Calculated properties

compound & symmetry & system & method & remark & result \\
\hline
SrPb$_2$Zr$_2$Nb$_2$O$_{12}$ & R$\bar{3}$m & using the Ba$_2$SrZr$_2$Nb$_2$O$_{12}$ cell parameters & GGA-PBEsol & - & hole effective mass (harmonic mean over directions) 1.569 m_e \\
Hf3Si3N8 & Pm & - & GLLB-SC & doubtful & hole effective mass (harmonic mean over directions) 2.073 m_e \\
CuC$_5$N$_3$H$_4$S & P2$_1$ & under biaxial strain of -1% in the (001) plane & r²SCAN+D3(BJ) & doubtful & hole effective mass (harmonic mean over directions) 1.471 m_e \\
Al$_3$V$_3$N$_8$ & Pm & under biaxial strain of +1% in the (100) plane & GGA-PBEsol & - & hole effective mass (harmonic mean over directions) 2.157 m_e; energy difference ΔE with respect to the unstrained lattice 1.955 meV per atom; mean biaxial stress (tension positive) 2.654 GPa \\
BaPbCl$_6$ & R$\bar{3}$m & - & WC & - & hole effective mass (harmonic mean over directions) 1.585 m_e \\
In2Ga2SeTe3 & Fmm2 & +1.5% biaxial strain in the (100) plane & r²SCAN & - & hole effective mass (harmonic mean over directions) 0.383 m_e; energy difference ΔE with respect to the unstrained lattice 1.333 meV per atom; mean biaxial stress (tension positive) 0.507 GPa \\
Al$_2$InGaO$_6$ & P$\bar{6}$m2 & - & rSCAN & doubtful & hole effective mass (harmonic mean over directions) 1.826 m_e \\
cubic SrTiO$_3$ & - & ε_[111] = +3%, uniaxial & GGA-PBE & - & hole effective mass (harmonic mean over directions) 1.193 m_e; energy difference ΔE with respect to the unstrained lattice 8.641 meV per atom; uniaxial stress (+ tensile, − compressive) 7.696 GPa \\